Computed values

Q: What does r²SCAN give for Li5 N3 Ni3 (P-62m, #189)?
A: The formation energy is -0.4 eV per atom.

Q: What does r²SCAN give for Sr3In (Pnma)?
A: The formation energy is -0.3 eV per atom.

Task: estimate the HSE result for Ba1 O2 Zn1 (P3_121, #152).
Answer: computed band gap 4.0 eV

Task: estimate the r²SCAN result for the (011) As1 Pd6 Si1 surface (Pmc2_1, #26).
Answer: surface energy 1.3 J/m²

Q: What does r²SCAN give for F5 H6 Mg1 N3 Sr1 Zn2 (P1, #1)?
A: The magnetic moment is 0.0 μB per atom.

Q: What does r²SCAN give for N5 Ta1 Ti3 (Cmmm, #65)?
A: The formation energy is -1.6 eV per atom.

Q: What does r2SCAN+U give for Cu1 Ni1 O4 V1 (P4_122, #91)?
A: The density is 5.49 g/cm³ and the energy above competing phases is 39 meV/atom.

Task: estimate the r²SCAN result for Mo2Os2N (P63/mmc).
Answer: density 15.28 g/cm³, energy above competing phases -28 meV/atom, cohesive energy 6.73 eV/atom and states at Fermi level 0.49 per eV per atom

Q: What does HSE give for Bi3 In1 Te6 (R3m, #160)?
A: The computed least direct gap is 0.95 eV and the computed band gap with spin-orbit coupling is 0.00 eV.

Task: estimate the r²SCAN result for Th8Au9In7 (F-43m).
Answer: magnetic moment 0.0 μB per atom

Q: What does derived from HSE06, and from the study of self-trapping (r2SCAN, with the carrier's self-interaction removed), with any spin-orbit correction give for Ge2 Na1 O5 Rb1 (P2_1, #4)?
A: The computed band gap, with any spin-orbit shift, less the depth of the self-trapped hole's level is 2.31 eV.

Task: estimate the r²SCAN result for ordered Cs0.25K0.25Li0.5MnAs (P4mm, #99).
Answer: formation energy -0.7 eV per atom